First-principles data

| compound | symmetry | functional | volume-normalised absorption cross-section of a small spherical particle in water over 400–700 nm [μm²/μm³] | volume-normalised absorption cross-section of a small spherical particle in water over 700–1350 nm [μm²/μm³] |
|---|---|---|---|---|
| Ag5Au4Zn4 | I4/m | r²SCAN | 23 | 1.3 |
| BaYSe₂ | R3m, no. 160 | r2SCAN+rVV10 | 9.3 | 25 |
| LaIn | P4/mmm | r²SCAN | 19 | 5.8 |
| Sc₂TaRu₃ | Cmmm, no. 65 | r²SCAN | 9.8 | 5.4 |
| Zr₁₂RhIn₃ | P4/mmm, no. 123 | r²SCAN | 16 | 4.2 |
| NbCo₃Ga₂ | P4/mmm, no. 123 | r²SCAN | 14 | 5.4 |
| Pd3In2S2 | R-3m | r²SCAN | 21 | 9.4 |
| LiNb₈O₁₀ | I4₁/amd, no. 141 | r²SCAN | 8.5 | 8.8 |